crystal, space group, case, method, remark, result
Hf2 In1 Te4, "P2/m, No. 10", "Ta on the Hf site (site 1 of 2), 1 in 8", DFT (PBEsol), -, substitution energy 1.72 eV
SrScCuSeTe2, Cmcm, "(110) surface, 4.0 Å film", r²SCAN+D3(BJ)-ATM+SOC, -, surface energy 0.70 J/m²
Hg1 Mg2 Te4 Zn1, "Pm, No. 6", -, DFT (r2SCAN), -, calculated band gap 1.56 eV
Ta8 W1 (100) surface, "I4/mmm, No. 139", 14.7 Å film, DFT (r2SCAN), -, density of states within about 0.2 eV of the Fermi level 0.801 states/eV per atom
Rh2 Ti1, -, "(010)-oriented film, about 12 Å thick", hybrid DFT (HSE06), -, calculated band gap 0.00 eV
CaB4 (calcium tetraboride), "Pnma, No. 62", -, SCAN, doubtful: the gap is so narrow that the bands may be crossed or inverted, calculated band gap 0.02 eV
Ru3PtZn, C2/c, -, PET-OMAD-S (machine-learned potential), -, elastic Debye temperature 427.5 K
Cs2 Ni1 P2 S6, "P21/c, No. 14", -, DFT (PBEsol), -, calculated gap between filled and empty levels 0.527 eV
CaPd4In2, -, "(100) film, about 12 Å thick (on the ordered crystal's own axes), with Ba for the outermost Ca", DFT (PBEsol), -, calculated band gap 0.00 eV
Ti3CuAl2, P2/m, "(001) surface, 20.5 Å film", r²SCAN+D3(BJ)-ATM, -, surface energy 2.14 J/m²
Re2SSe2Te, P-1, -, PET-OMat-S+D3(BJ) (machine-learned potential), -, energy of formation -0.39 eV per atom
Fe1 La2 Ru1 Si4 (010) surface, "Amm2, No. 38", 4.2 Å film, hybrid DFT (HSE06), doubtful: it includes the strain energy of another functional's geometry, surface energy 1.79 J/m²
F2 K2 O5 P2, "C2/c, No. 15", "neutral K monovacancy, 44-atom cell", hybrid DFT (HSE06), -, calculated widest gap near the Fermi level 6.788 eV; calculated gap between filled and empty levels 0.034 eV; net spin moment of the cell 1 μB; largest spin moment on one atom 0.169 μB
Au1 Ca1 Sn1 Y1 (110) surface, "F-43m, No. 216", 12.9 Å film, r²SCAN+SOC, doubtful: it includes the strain energy of another functional's geometry, surface energy 0.72 J/m²
Ba1 Ir1 Rh1 Sn2, "I-4m2, No. 119", "Sr on the Ba site, 1 in 5", r²SCAN+D3(BJ)-ATM, -, substitution energy 0.03 eV
Hf2 S2 Se1 Te1, -, freestanding sheet, hybrid DFT (HSE06), -, electron affinity 4.72 eV